{"compound": "Na₂Te₂O₅", "space_group": "C2/c", "system": "N_O, 8f (0.15, 0.5, 0.25)", "method": "r2SCAN with HSE06 band edges", "remark": "further charges may be stable", "emission FWHM at 300 K for electron capture in charge state 0 [eV]": 0.63}
{"compound": "LuₓGd₁₋ₓTaO₄ (x = 0.25)", "space_group": "P2/c", "system": "random-alloy phase", "method": "r2SCAN", "volume per atom [A^3/atom]": 12}